Calculated properties

| compound | case | functional | remark | log10 of the uptake rate ratio of W(110) to Si3N4 at 150 °C | log10 of the uptake rate ratio of W(110) to Si3N4 at 250 °C | log10 of the uptake rate ratio of W(110) to Si3N4 at 350 °C |
|---|---|---|---|---|---|---|
| bare W(110) versus amorphous Si3N4 with 4.3 NH2 and 4.3 NH per nm² | initial uptake of tetrakis(tert-butoxo)hafnium after the inhibitor bis(dimethylamino)dimethylsilane (100 Pa; a layer with a one-molecule gap in each cell wherever it stays), precursor supplied at 10 Pa | transition-state theory on r2SCAN+rVV10 (no better than guessing on published processes) | this method missed its lab check on sticking probabilities; first steps on ideal surfaces, not a film's selectivity; one patch of a glass that a learned potential made; the slab has a lower form; this approach missed its lab check on selectivity; uptake on W(110) is rough | -2.0 | -2.5 | -2.1 |